Computed values

According to r²SCAN+rVV10, a single Fe adatom on monolayer 1T-ZrS2 has a d_min(adatom–S) at the lowest-energy adsorption site of 2.22 angstrom, an adatom height at the lowest-energy site, relative to the outermost atom of the clean surface of 0.51 angstrom, a Bader charge at the preferred adsorption site of 0.61 e and an abs(m_s) of the adatom from Hirshfeld partitioning, lowest-energy adsorption site of 2.57 μB.